First-principles data

PET-MAD-S 1.6 (machine-learned potential) gives trigonal AlGeO3 [P-31m] a C44 of 41.61 GPa, a Voigt-Reuss-Hill Poisson ratio ν_VRH of 0.277, an isotropic aggregate VP of 7.379 km s⁻¹, a speed of sound (shear waves, polycrystal) of 4.101 km s⁻¹ and a ΘD (elastic) of 599.1 K.
PET-OMat-S (machine-learned potential) predicts that trigonal VSi4C5 [P3m1] has a C44 of 84.61 GPa, a Voigt-Reuss-Hill Poisson ratio ν_VRH of 0.241, an isotropic aggregate VP of 10.37 km s⁻¹, a speed of sound (shear waves, polycrystal) of 6.055 km s⁻¹ and a ΘD (elastic) of 906.6 K.
MACE-MPA-0 (machine-learned potential) predicts that trigonal ScAlPAs [P3m1] has a C44 of 9.98 GPa, a Voigt-Reuss-Hill Poisson ratio ν_VRH of 0.393, an isotropic aggregate VP of 5.405 km s⁻¹, a speed of sound (shear waves, polycrystal) of 2.273 km s⁻¹ and a ΘD (elastic) of 262.0 K.
PET-OMAD-S (machine-learned potential) predicts that tetragonal In3As2Sb [I-4m2] has a C44 of 29.39 GPa, a Voigt-Reuss-Hill Poisson ratio ν_VRH of 0.302, a hardness (Vickers, empirical estimate) of 3.294 GPa, an isotropic aggregate VP of 3.700 km s⁻¹, a speed of sound (shear waves, polycrystal) of 1.969 km s⁻¹ and a ΘD (elastic) of 210.1 K.
PET-OMAD-S (machine-learned potential) gives trigonal BaSn2Te3 [P-3m1] a C44 of 37.79 GPa, a Voigt-Reuss-Hill Poisson ratio ν_VRH of 0.261, an isotropic aggregate VP of 3.285 km s⁻¹, a speed of sound (shear waves, polycrystal) of 1.869 km s⁻¹ and a ΘD (elastic) of 189.3 K.
PBEsol gives rhombohedral In7As6Sb [R3m] a C44 of 22.08 GPa, a Voigt-Reuss-Hill Poisson ratio ν_VRH of 0.300, a hardness (Vickers, empirical estimate) of 3.712 GPa, an isotropic aggregate VP of 3.915 km s⁻¹, a speed of sound (shear waves, polycrystal) of 2.094 km s⁻¹ and a ΘD (elastic) of 226.4 K.
EAM (force field) predicts that tetragonal AgCu2Pt [I-4m2] has a C44 of 70.24 GPa and a Voigt-Reuss-Hill Poisson ratio ν_VRH of 0.361.
r2SCAN gives cubic PdNiIn2 [Fm-3m] a C44 of 57.47 GPa, a Voigt-Reuss-Hill Poisson ratio ν_VRH of 0.382, an isotropic aggregate VP of 4.259 km s⁻¹, a speed of sound (shear waves, polycrystal) of 1.863 km s⁻¹ and a ΘD (elastic) of 246.3 K.
PET-MAD-S 1.6 (machine-learned potential) predicts that tetragonal MgScZr [I4mm] has a C44 of 49.77 GPa, a Voigt-Reuss-Hill Poisson ratio ν_VRH of 0.305, an isotropic aggregate VP of 4.822 km s⁻¹, a speed of sound (shear waves, polycrystal) of 2.554 km s⁻¹ and a ΘD (elastic) of 296.6 K.
SevenNet-l3i5 (machine-learned potential) gives tetragonal KLi2VO4 [I-42m] a C44 of 27.40 GPa, a Voigt-Reuss-Hill Poisson ratio ν_VRH of 0.276, an isotropic aggregate VP of 5.720 km s⁻¹, a speed of sound (shear waves, polycrystal) of 3.180 km s⁻¹ and a ΘD (elastic) of 446.1 K.
SevenNet-0 (machine-learned potential) predicts that tetragonal Al2Se5 [I4/m] has a C44 of 16.09 GPa, a highest Gamma-point phonon wavenumber of the calculated cell of 365.6 cm^-1, a Voigt-Reuss-Hill Poisson ratio ν_VRH of 0.176, an isotropic aggregate VP of 2.921 km s⁻¹, a speed of sound (shear waves, polycrystal) of 1.831 km s⁻¹ and a ΘD (elastic) of 201.6 K.
SevenNet-0 (machine-learned potential) gives hexagonal LaPtP [P63/mmc] a C44 of 24.27 GPa, a Voigt-Reuss-Hill Poisson ratio ν_VRH of 0.395, an isotropic aggregate VP of 3.958 km s⁻¹, a speed of sound (shear waves, polycrystal) of 1.646 km s⁻¹ and a ΘD (elastic) of 199.8 K.
SevenNet-0 (machine-learned potential) predicts that tetragonal MgMn4Se2Te3 [I-4m2] has a C44 of 12.48 GPa, a Voigt-Reuss-Hill Poisson ratio ν_VRH of 0.386, an isotropic aggregate VP of 3.621 km s⁻¹, a speed of sound (shear waves, polycrystal) of 1.561 km s⁻¹ and a ΘD (elastic) of 169.1 K.
PET-OMat-S (machine-learned potential) gives Ba5Mg [P4/mmm] a C44 of 8.81 GPa, a Voigt-Reuss-Hill Poisson ratio ν_VRH of 0.239, an isotropic aggregate VP of 2.249 km s⁻¹, a speed of sound (shear waves, polycrystal) of 1.317 km s⁻¹ and a ΘD (elastic) of 112.7 K.
SevenNet-0 (machine-learned potential) gives Ba2Ca2As2O [I4/mmm] a C44 of 18.11 GPa, a Voigt-Reuss-Hill Poisson ratio ν_VRH of 0.276, an isotropic aggregate VP of 3.895 km s⁻¹, a speed of sound (shear waves, polycrystal) of 2.168 km s⁻¹ and a ΘD (elastic) of 238.6 K.
PET-MAD-S 1.6 (machine-learned potential) gives Sn5C4Ge [I-4m2] a C44 of 59.81 GPa, a Voigt-Reuss-Hill Poisson ratio ν_VRH of 0.291, a hardness (Vickers, empirical estimate) of 8.028 GPa, an isotropic aggregate VP of 5.249 km s⁻¹, a speed of sound (shear waves, polycrystal) of 2.850 km s⁻¹ and a ΘD (elastic) of 360.4 K.